{"formula": "amorphous SiO2 with 4.1 OH per nm²", "case": "reaction O-H* + MgCp2 → O-Mg(C5H5)* + CpH (first ligand exchange), 1.45 nm² cell", "xc": "r2SCAN+rVV10", "remark": "this method missed its lab check on barriers; a higher saddle may lie on the way; one patch of a glass that a learned potential made; the reference surface relaxed to a lower form", "reaction barrier with respect to the adsorbed initial state [eV]": 0.16, "TS energy relative to isolated reactants [eV]": -0.98, "transition-state energy relative to the adsorbed products [eV]": 0.53, "overall activation energy (maximum energy increase from any state to any later state, including desorption) [eV]": 0.70}